amorphous SiO2 surface with 1.4 free OH/nm², etch step (*O)3SiF + H2O(g) → (*O)2SiF(OH) + *OH (H2O breaking the Si-O back bond), at the Si that starts bonded to F at 1.58, O at 1.62, O at 1.64 and O at 1.66 Å, whose 1.66 Å bond breaks, 1.45 nm² cell; HSE06-D3(BJ)//r²SCAN+rVV10 (remark: not checked against measurements; one patch of a glass that a learned potential made; one site of one small amorphous model; the surface is metastable, as it has a lower form); adsorption energy before reaction (negative if bound) -0.68 eV; reaction energy (from the separated reactants to the product) -1.73 eV; reaction energy (from the separated reactants to the product, at the best site found) -1.76 eV
amorphous Al2O3 with 7.2 OH/nm², reaction C3H9Si* + H2 → C3H10Si + H* at a full inhibitor layer of (dimethylamino)trimethylsilane (bound by SiMe3(NMe2) + H* → SiC3H9* + C2H7N; 2.7 per nm²), 1.11 nm² cell; HSE06-D3(BJ)//r²SCAN+rVV10 (remark: r2SCAN+rVV10 missed its lab check on layers' densities and losses; one patch of a glass that a learned potential made; the slab has a lower form); activation barrier (from the adsorbed state) 2.35 eV; transition-state energy (relative to the separated reactants) 2.21 eV; reaction energy (from the separated reactants to the adsorbed products) 1.02 eV; reaction energy (from the separated reactants to the separated products) 1.62 eV; reaction energy (from the separated reactants to the separated products, with the surface annealed) 1.46 eV; desorption energy of the gaseous product 0.60 eV
W (Im-3m), H migration by the interstitial mechanism, path: the lowest for long-range travel; DFT-PBEsol (remark: this method missed its lab check); lowest principal value of the saddle's elastic dipole less the ground state's orientation average (positive if it expands the crystal) -2.5 eV; middle principal value of the saddle's elastic dipole less the ground state's orientation average (positive if it expands the crystal) 0.3 eV; highest principal value of the saddle's elastic dipole less the ground state's orientation average (positive if it expands the crystal) 2.8 eV
CH3* + O* -> CH2* + OH* on Ir (211); RPBE//rev-vdW-DF2 (remark: not checked against measurements); reaction energy (each species adsorbed separately) -0.13 eV
vacancy-compensated Be-doped Hf0.5Zr0.5O2 (monoclinic, P21/c) with 6.25% Be on cation sites and 3.12% vacancies on O sites, stress-free, one quasi-random Hf15Zr15Be2O62 cell; r²SCAN+rVV10; mean Born effective charge of Be 2.00 e; mean Born effective charge of Hf 5.09 e; mean Born effective charge of Zr 5.18 e; mean Born effective charge of O -2.55 e
the gas-phase reaction ZnMe(Me-amd) → Zn(Me-amd) + Me, Me-amd: N,N'-dimethylacetamidinato; a collision-limit estimate on ωB97M(2)//PBE0-D3(BJ) (remark: not checked against measurements); log10 of an upper bound on the high-pressure rate constant in s⁻¹ (200 °C) -16.8; log10 of an upper bound on the high-pressure rate constant in s⁻¹ (300 °C) -10.7; log10 of an upper bound on the high-pressure rate constant in s⁻¹ (400 °C) -6.5
one Re atom on free-standing monolayer 1H-WSe2 with two Se vacancies, one in each face and as close as they can be; RPBE on r²SCAN+rVV10 geometries (remark: not checked against measurements; leaving the opening costs more); barrier to pass through the sheet from where it lands 1.32 eV; barrier to pass through the sheet from its deepest site 1.41 eV
out-diffusion of fluorine at the C54-TiSi2(111) surface with Si termination, axes a < b < c, the most weakly bound atom of an adsorbed layer of 4.4 F atoms/nm² (3 per cell), with the others left on the surface, from its most stable site 2.15 to 4.3 Å deep to that up to 2.15 Å deep; r²SCAN+rVV10 on rescaled rev-vdW-DF2 geometries (remark: not checked against measurements; the clean surface is partly reconstructed; a lower route may have been missed); overall barrier (without zero-point energy) 0.38 eV
gaseous AlEtCl2, name: dichloro(ethyl)aluminium; ωB97M-V without VV10//ωB97X-D3(BJ) (remark: not checked against measurements); mean static electronic polarizability 11.4 Å³
Si2H6* → SiH3SiH2* + H* step on ruthenium/silicon-terminated CsCl-type RuSi(110); harmonic transition-state theory on RPBE//rev-vdW-DF2 (remark: an adsorbate has partly split; it probably has a faster way to split); log10 of the forward rate constant in s⁻¹ (200 °C) 8.8; log10 of the forward rate constant in s⁻¹ (300 °C) 9.7; log10 of the forward rate constant in s⁻¹ (400 °C) 10.4
In_i in amorphous Si4O5N2, charge +2, Fermi level at mid-gap, mean over cells' lowest sites; DD-PBE0 on r²SCAN geometries (remark: not checked against measurements; a learned potential made the glass); solution energy (against a free In atom) 0.33 eV
GaMe2Cl adsorbed on bare Cu(111), coverage 1.14 per nm², reacted: split into GaC2H6 (on Cu) and Cl (on Cu), 1 Ga-Cl bond opened; r²SCAN+rVV10; nonlocal dispersion term of the adsorption energy -0.52 eV
wurtzite-structure AlN with 33.3% of its cation sites occupied by Lu, (0001) film at -2% biaxial strain, one quasi-random Al32Lu16N48 cell, lowest unconstrained path found for polarization reversal in 48 formula units; DFT-PBEsol (remark: not checked against measurements); switching barrier 51.9 meV per formula unit
H transfer to the surface, BHOC(CH3)(CHC(CH3)(O))* → BOC(CH3)(CHC(CH3)(O))* + H*, on Ru(0001); optB88-vdW//rev-vdW-DF2 (remark: not checked against measurements); reaction energy (each species adsorbed separately) 0.02 eV
isolated system of one neutral boron atom and one neutral krypton atom, lowest electronic state found, relative to the separate atoms; scalar-relativistic Hartree-Fock (remark: not checked against measurements); interaction energy (0.125 Å apart) 8576.0 eV; interaction energy (0.15 Å apart) 6188.6 eV; interaction energy (0.2 Å apart) 3554.4 eV; interaction energy (0.25 Å apart) 2271.3 eV; interaction energy (0.3 Å apart) 1567.1 eV; interaction energy (0.35 Å apart) 1110.3 eV
amorphous Si3N4 with 4.3 NH2 and 4.3 NH per nm², carrying the product of N-H* + RuCp2 → N-Ru(C5H5)* + CpH, reaction Ru(C5H5)* + H2 → RuH* + CpH, 1.16 nm² cell; rev-vdW-DF2//r²SCAN+rVV10 (remark: not checked against measurements; from a constrained structure, not a true saddle; its edge-sharing tetrahedra may be unusually reactive; one patch of a glass that a learned potential made; the reference surface relaxed to a lower form; the slab has a lower form; the surface rearranged as it relaxed); activation barrier (from the adsorbed state) 0.75 eV; transition-state energy (relative to the separated reactants) 0.67 eV